Simulation summary

compound & space group & system & theory & ionisation energy [eV] \\
\hline
t-HfO$_{2}$(100) slab & - & 5.4-Å-thick slab & HSE06@PBE & 6.02 \\
ordered CdSe$_{0.5}$Te$_{0.5}$(11-20) slab & P3m1, no. 156 & 11.3-Å-thick slab & LAK & 5.72 \\
zinc cadmium sulfide (Zn$_{2}$CdS$_{3}$) & Cmc2$_{1}$, no. 36 & (100) facet, 11.9-Å-thick slab & GGA-PBEsol & 6.29 \\
GeTe & - & freestanding sheet & HSE & 4.39 \\